DFT results

HSE06 hybrid DFT predicts that Cu3Si4O12 [Im-3] has a maximum local spin moment of 0.365 μ_B. MACE-MPA-0 (machine-learned potential) gives HfTi5N6 [P-1] (+2.4% (100) biaxial strain) an energy relative to the unstrained structure of 18.66 meV atom⁻¹ and a mean biaxial stress (tension positive) of 11.78 GPa. DFT (PBE) predicts that TaC [Fm-3m] (in the VC lattice) has a DOS within ~0.2 eV of EF of 0.253 states/eV per atom and a Fermi-surface average of vF of 11.13 10⁵ m/s. DFT (PBE) gives Sr2SbTaO6 [I4/m] an enthalpy of formation of -2.49 eV/atom. DFT (PBE) predicts that CsLiTa2O6 [Fm-3m] has an electron effective mass m* of 0.40 m_0. TPSS gives Al5P4Sb [I-4] a volume of 22.2 Å³/atom. DFT (PBEsol) gives Ag3AuCu2Sn2 [Amm2] (-2.25% (001) biaxial strain) a longest Cu bond length in the first coordination shell of 3.100 Å and a strain along the (001) plane normal of 3.308 %. GFN1-xTB (tight binding) predicts that ordered W0.25Mo0.75S2 [P-6m2] (uniaxially strained by -1.5% along [11-20]) (remark: doubtful: it relaxed to a cell whose proportions differ from the given one's by over 8%) has a volume of 17.4 Å³/atom. DFT (PBE) predicts that HgSnAsBi [R3m] (at 2 GPa) has a DOS within ~0.2 eV of EF of 0.427 states/eV per atom. DFT (PBEsol) gives LiSb [P4/mmm] a volumetric mass density of 5.060 g/cm^3, an average nearest-neighbor distance of 3.088 Å, a length of lattice vector a of 3.133 Å, a c-axis lattice parameter of 4.302 Å and a mean Sb-site bond distance (CN = 12) of 3.103 Å. DFT (PBEsol) gives ordered Hf0.75Zr0.25Mo2 [R3m] (-1.6% (0001) biaxial strain) a volume of 17.3 Å³/atom. DFT-LDA gives h-BN (+2% (0001) biaxial strain) an electron effective mass m* of 0.51 m_0. DFT (PBE) predicts that TiSiC2 [P3m1] has a bulk modulus of 182 GPa. DFT (PBEsol) predicts that NdOBr [Cmme] (uniaxially strained by +1.5% along [100]) has a maximum local spin moment of 2.832 μ_B, an energy relative to the unstrained structure of 1.441 meV atom⁻¹ and a σ_uniaxial (tensile > 0) of 1.513 GPa. DFT (PBE) predicts that HfAuGa [P-6m2] (+4.5% (0001) biaxial strain) has a strain along the (0001) plane normal of -3.331 %. DFT-LDA gives CuSn3O4 [P4mm] (+1.6% biaxial strain in the (001) plane) a DOS within ~0.2 eV of EF of 0.234 states/eV per atom. AM05 predicts that Y2Sc2InN5 [R3m] (-3% (11-20) biaxial strain) has a volume of 12.2 Å³/atom. r2SCAN meta-GGA gives Ti6AlSiC4 [P-6m2] a length of lattice vector a of 3.069 Å, a c-axis lattice parameter of 18.14 Å, a volumetric mass density of 4.380 g/cm^3, an average nearest-neighbor distance of 2.216 Å, a shortest bond length from Si to its first coordination sphere of 2.700 Å and a longest Si bond length in the first coordination shell of 2.700 Å. Experiment gives Ti3Si0.5Al0.5C2 (alloy, P63/mmc) a density of 4.35 g/cm³ (polycrystal, 298 K). DFT (PBEsol) gives VTiN2 [P-3m1] a volumetric mass density of 5.789 g/cm^3, an average nearest-neighbor distance of 2.084 Å, a length of lattice vector a of 2.834 Å, a c-axis lattice parameter of 5.231 Å and a mean Ti-site bond distance (CN = 6) of 2.117 Å. DFT-LDA predicts that a two-dimensional crystal of NiFePBr has a minimum optical phonon frequency ω_min at the Γ point (imaginary modes negative) of 88.13 cm^-1. r2SCAN meta-GGA predicts that YGaN2 [P3m1] has a calculated band gap Eg of 1.31 eV. MACE-MPA-0 (machine-learned potential) predicts that ScAlN2 [P4/mmm] has an enthalpy of formation of -1.43 eV/atom. DFT (PBE) predicts that akimotoite (MgSiO3) (-1.5% (0001) biaxial strain) has a calculated band gap Eg of 6.44 eV. In the lab, unstrained MgSiO3 (enstatite, Pbca) shows a band gap of 8.8 eV (300 K, normal-incidence specular reflectance). DFT (PBEsol) gives Ni4As3Bi [Pmm2] (uniaxially strained by -1% along [100]) a DOS within ~0.2 eV of EF of 0.631 states/eV per atom.